formula	symmetry	case	theory	result
NbV3	P4/nmm	on the lattice of HfV3	AM05	density of states N(E) averaged over approximately EF ± 0.2 eV 1.650 states/eV per atom
Co2PdFe4	I4mm	-	HSE06	density of states N(E) averaged over approximately EF ± 0.2 eV 0.303 states/eV per atom; spin polarization near EF -35.98 %; max. atomic spin moment ms 3.302 μB
GeSb2S4	R-3m, no. 166	-	rev-vdW-DF2	density of states N(E) averaged over approximately EF ± 0.2 eV 0.386 states/eV per atom; structural energy difference relative to the I-4m2 form 125.5 meV per atom
SnSTe	Aem2	-	r2SCAN+rVV10	density of states N(E) averaged over approximately EF ± 0.2 eV 0.249 states/eV per atom
TlInTe	C2/m	on the lattice of TlInSe	LDA	density of states N(E) averaged over approximately EF ± 0.2 eV 0.288 states/eV per atom
Ni3VTi2	R-3m, no. 166	-	vdW-DF2	density of states N(E) averaged over approximately EF ± 0.2 eV 1.415 states/eV per atom
PbCo	C2/m, no. 12	in the CoSn lattice	HSE06	density of states N(E) averaged over approximately EF ± 0.2 eV 0.387 states/eV per atom
CoNi4	I4/mmm	-	PBEsol+SOC	density of states N(E) averaged over approximately EF ± 0.2 eV 1.337 states/eV per atom; max. atomic spin moment ms 1.661 μB; largest single-atom μ_orb (magnitude) 0.076 μB